{"compound": "baddeleyite-type HfO2", "system": "nearest-neighbor Mg_Hf–C_O pair, charge +1, spin 1/2, on the O site with 3 Hf at a mean 2.08 Å, about C1 symmetry, nucleus: Hf with 7 O at 2.01 to 2.27 Å and 1 C at 2.66 Å, 2.66 Å from the atom with the most spin", "method": "DD-PBE0 on HSE06 geometries", "remark": "the isotropic part lacks core polarization", "¹⁷⁷Hf isotropic hyperfine parameter a_iso [MHz]": 22.9, "¹⁷⁷Hf anisotropic hyperfine parameter b (A∥ = a + 2b) [MHz]": 1.21}